Calculated properties

rhombohedral Sc4Pt3Ga (space group R-3m) by PET-OMat-S (machine-learned potential) => E_f -1.07 eV per atom
cubic Hf4IrRh3As4 (space group P-43m) by PET-OMat-S+D3(BJ) (machine-learned potential) => arithmetic mean of the Voigt and Reuss shear moduli 59.72 GPa, aggregate Young's modulus Y (VRH) 160.0 GPa, highest zone-center phonon frequency of the computed cell 224.7 cm^-1, mixing energy relative to HfRhAs and HfIrAs in the F-43m structure -0.359 meV per atom, VRH Poisson's ratio 0.339, longitudinal wave velocity of the polycrystalline aggregate 4.627 km s⁻¹
monoclinic Ta3WAs4 (space group Cc) by r2SCAN meta-GGA => average distance d_avg from W to the 8 nearest atoms 2.710 Å, average distance d_avg from Ta to the 8 nearest atoms 2.724 Å
cubic IrRh3 (space group Pm-3m), (1 1 1) surface, t_film = 4.4 Å by r2SCAN+SOC => N(E) within ~0.2 eV of EF 1.534 states/eV per atom
InGaAl2P4 (space group R3m), neutral Al vacancy (site 2 of 2), 32-atom cell by PBE0 (remark: doubtful: the moment doesn't fit the electron count, so bands are partly filled on this k-mesh) => calculated widest DOS gap near the Fermi level EF 0.957 eV, calculated energy separation between the highest filled and lowest empty states 0.000 eV, net magnetic moment of the simulation cell (spin only) 1.998 μB, largest atomic spin magnetic moment 0.245 μB
tetragonal LiCd2GaS4 (space group I-42m), Au on the Cd site (Au_{Cd}), 1 out of 8 by r2SCAN meta-GGA => cell parameter a 5.691 Å, c-axis length 11.12 Å, relative change in volume per atom -0.978 %
tetragonal Ti2CrCo (space group P4/mmm), (1 1 0) surface, t_film = 4.2 Å by DFT (PBEsol) => N(E) within ~0.2 eV of EF 1.224 states/eV per atom
SrNbIr2Al (space group I-4m2), Zr substituting for Nb, 1 in 5 by DFT-LDA => N(E) within ~0.4 eV of EF 0.755 states/eV per atom
GaAlSb2 (space group Cm) by DFT (PBEsol) => volume 28.9 Å^3/atom
trigonal Hf3Ta2S3Se7 (space group P3m1), neutral S vacancy (V_{S}) (site 1 of 3), 45-atom cell, μi = μi(pure element) by MACE-MPA-0 (machine-learned potential) (remark: doubtful: it includes the strain energy of another functional's geometry) => E_form 2.68 eV
trigonal Mg2HgZnS4 (space group P3m1), (11-20) surface, t_film = 6.0 Å by PBEsol+D3(BJ) => VBM depth below vacuum 5.94 eV
cubic PdCuZnAl (space group F-43m), (1 1 0) surface, t_film = 8.4 Å by PET-OMat-S (machine-learned potential) => E_surf 1.09 J/m2
Ir3Rh2 (space group I4/mmm), neutral Rh vacancy, 25-atom cell, Rh-rich by SevenNet-0 (machine-learned potential) => E_form 1.44 eV
Y3Au5 (space group P-62m), (10-10) surface, 18.9 Å film by HSE06 hybrid DFT => N(E) within ~0.2 eV of EF 0.529 states/eV per atom
tetragonal NbRhNi2 (space group P4/mmm) by WC => calculated energy gap 0.00 eV
orthorhombic SnSiO4 (space group Pmmm) by revTPSS => volume 10.3 Å^3/atom
cubic YMnCo4 (space group F-43m), neutral Y vacancy (V_{Y}), periodic cell with 24 atoms by HSE06 hybrid DFT (remark: doubtful) => net magnetic moment of the simulation cell (spin only) 43.16 μB
CsRbIn2O2 (space group Cm) by DFT (PBEsol) (remark: without LO-TO splitting) => highest optical phonon frequency at Γ 382 cm^-1
orthorhombic Sr2Bi3 (space group Immm) by WC => N(E) within ~0.2 eV of EF 0.478 states/eV per atom
monoclinic CuGaSn3O8 (space group Cm), neutral Sn vacancy (V_{Sn}) (site 1 of 2), periodic cell with 26 atoms by rev-vdW-DF2 => N(E) within ~0.4 eV of EF 0.344 states/eV per atom
orthorhombic Sr2CaCr3Ni3P6 (space group F222) by r2SCAN meta-GGA => N(E) within ~0.4 eV of EF 0.607 states/eV per atom, mixing energy relative to SrCrNiP2 and CaCrNiP2 in the I-4m2 structure 6.534 meV per atom
rhombohedral InNiO3 (space group R3c), (11-20) surface, t_film = 10.4 Å by PBEsol+DMFT => largest lasting magnetic moment of any d shell in the paramagnetic regime 1.019 μB, max. d-shell μ_inst 1.482 μB
Cr2Co3Ni3S8 (space group F222) by r2SCAN meta-GGA (remark: doubtful) => volume 17.6 Å^3/atom
ScZr4In (space group C2/m), Nb substituting for Sc, 1 in 6 by HSE06 hybrid DFT => substitutional energy 0.92 eV
monoclinic MgZn3S2Te2 (space group Pm) by r2SCAN meta-GGA => cell parameter a 6.676 Å, b 4.088 Å, c-axis length 7.250 Å
Mg3Zn3S4Se2 (space group Cm) by DFT (PBEsol) => K0 62 GPa
CdAl4As4Se (space group R3m) by LAK => calculated smallest valence-to-conduction band gap at the same k-point 2.507 eV
tetragonal Ru2CoNiAl4 (space group P4/mmm), Mn on the Ru site (Mn_{Ru}) (site 1 of 2), 1 out of 8 by MS-PBEl => N(E) within ~0.4 eV of EF 0.278 states/eV per atom, spin polarization P close to the Fermi level -12.77 %, net magnetic moment of the simulation cell (spin only) 2.176 μB, largest atomic spin magnetic moment 2.347 μB
triclinic LaAg2Zn10 (space group P-1), neutral antisite Ag on the Zn sublattice (Ag_{Zn}) (next to 2 Ag, 1 La and 11 Zn), periodic cell with 26 atoms by r2SCAN meta-GGA => avg. 1NN radial relaxation around the defect (+ outward, − inward) 0.014 Å, greatest distance moved by any host atom 0.124 Å
tetragonal MnCoPdNi (space group P4_2/mmc) by rVV10 => N(E) within ~0.4 eV of EF 1.301 states/eV per atom, spin polarization P close to the Fermi level 5.81 %, largest atomic spin magnetic moment 2.975 μB
monoclinic MnPd10 (space group C2/m), (0 0 1) surface, t_film = 11.8 Å by GAM (remark: doubtful: it includes the strain energy of another functional's geometry) => E_surf 1.36 J/m2
cubic Co2ZnSi (space group Fm-3m) by DFT-LDA => avg. Fermi velocity vF 2.682 10⁵ m/s